First-principles data

crystal; functional; result
V2AlC(10-10) (P63/mmc) on top of CaGa2As2(11-20) (R-3m); r2SCAN+rVV10; "minimum interfacial distance 2.41 Å; interface dipole barrier 0.545 eV"
C2/m CuAl(001) on Pm-3m RbGeI3(100), fit 3; r2SCAN+rVV10; "minimum interfacial distance 2.36 Å; interface dipole barrier -0.663 eV"
Fm-3m Al(110) on F-43m CuI(110); r2SCAN+rVV10; "minimum interfacial distance 2.39 Å; interface dipole barrier -0.537 eV"
Nb3B2(110) (P4/mbm) on top of Y2SiO5(20-1) (C2/c); r2SCAN+rVV10; "minimum interfacial distance 2.09 Å; interface dipole barrier 2.13 eV"
C2/c Pd5B2(100) on P63/mmc LiO(11-20); r2SCAN+rVV10; "minimum interfacial distance 1.95 Å; interface dipole barrier 0.204 eV"
Sr(0001) (P63/mmc) on top of BaSiN2(010) (Cmce); r2SCAN+rVV10; "minimum interfacial distance 2.78 Å; interface dipole barrier 2.94 eV"
LaMg2(100) (Fd-3m) on top of GaP(100) (F-43m); r2SCAN+rVV10; "minimum interfacial distance 2.47 Å; interface dipole barrier -0.912 eV"
CoSn2(110) (I4/mcm) on top of BaSiO3(001) (P212121); r2SCAN+rVV10; "minimum interfacial distance 2.22 Å; interface dipole barrier 2.19 eV"
TiN(100) (Fm-3m) on top of PtP2(100) (Pa-3); r2SCAN+rVV10; "minimum interfacial distance 2.55 Å; interface dipole barrier -3.11 eV"
Ag(110) (Fm-3m) on top of AlGaAs2(112) (P-4m2) [zincblende (110)], fit 2; r2SCAN+rVV10; "minimum interfacial distance 2.55 Å; interface dipole barrier -0.467 eV"
Tb(10-11) (P63/mmc) on top of SiO2(001) (I-42d), fit 2; r2SCAN+rVV10; "minimum interfacial distance 2.22 Å; interface dipole barrier -2.18 eV"
Pm-3m LuPd(110) on Ama2 Sr2SnS4(100), fit 2; r2SCAN+rVV10; "minimum interfacial distance 2.44 Å; interface dipole barrier 0.745 eV"
PtSe2(0001) (P-3m1) on top of BAs(110) (F-43m); r2SCAN+rVV10; "minimum interfacial distance 2.14 Å; interface dipole barrier -0.000671 eV"
Fm-3m VH2(111) on P312 SrGeTeO6(0001); r2SCAN+rVV10; "minimum interfacial distance 2.82 Å; interface dipole barrier 0.336 eV"
Sr3P2O8(0001) (R-3m) on top of SiO2(10-10) (P3221); r2SCAN+rVV10; minimum interfacial distance 1.71 Å
TiC(100) (Fm-3m) on top of MgWO4(010) (P2/c); r2SCAN+rVV10; "minimum interfacial distance 2.34 Å; interface dipole barrier 0.665 eV"
Cu(111) (Fm-3m) on top of SrIn2O4(100) (Pnma); r2SCAN+rVV10; "minimum interfacial distance 1.93 Å; interface dipole barrier 0.316 eV"
PtSb(10-11) (P63/mmc) on top of Ag3AsS4(110) (Pmn21); r2SCAN+rVV10; "minimum interfacial distance 2.30 Å; interface dipole barrier -0.0830 eV"
FePt(001) (P4/mmm) on top of As2Te3(201) (C2/m); r2SCAN+rVV10; "minimum interfacial distance 2.33 Å; interface dipole barrier -0.0552 eV"
Nb5Se4(100) (I4/m) on top of ZrO2(110) (Fm-3m), fit 2; r2SCAN+rVV10; "minimum interfacial distance 2.19 Å; interface dipole barrier 1.83 eV"
LiGa(110) (Fd-3m) on top of LaYO3(001) (Pnma); r2SCAN+rVV10; minimum interfacial distance 1.83 Å
Ac(110) (Fm-3m) on top of Ba2CaWO6(112) (I4/m), fit 3; r2SCAN+rVV10; "minimum interfacial distance 2.59 Å; interface dipole barrier 0.526 eV"
Ti5Se4(110) (I4/m) on top of La2O2Se(0001) (P-3m1); r2SCAN+rVV10; "minimum interfacial distance 1.93 Å; interface dipole barrier 1.19 eV"
P42/mnm TaO2(100) on Fd-3m ZnAl2O4(111); r2SCAN+rVV10; "minimum interfacial distance 1.80 Å; interface dipole barrier -0.129 eV"